First-principles data

matlockite-type BaClF (P4/nmm), electrons
functional: r²SCAN with spin–orbit coupling
S at carrier concentration 1e+18 cm⁻³ and T = 600 K: -514 uV/K
S at carrier concentration 1e+19 cm⁻³ and T = 600 K: -318 uV/K
S at carrier concentration 1e+20 cm⁻³ and T = 600 K: -139 uV/K

MnRa<sub>2</sub>Cl<sub>6</sub> (No. 14)
functional: r²SCAN+U+rVV10
specific heat capacity at constant volume c<sub>V</sub> (T = 298 K): 0.300 kJ/(kg K)

Ir<sub>2</sub>CaGe<sub>2</sub> (No. 139)
functional: r2SCAN meta-GGA
vibrational free energy at 50 K: 31 meV per atom
vibrational free energy at 100 K: 27 meV per atom
vibrational free energy at 200 K: 9 meV per atom
vibrational free energy at 298 K: -21 meV per atom
vibrational free energy at 600 K: -154 meV per atom
vibrational free energy at 1000 K: -390 meV per atom

SiSe (Cmc21)
functional: r²SCAN and r²SCAN+rVV10
static dielectric constant ε<sub>0</sub>: 10.5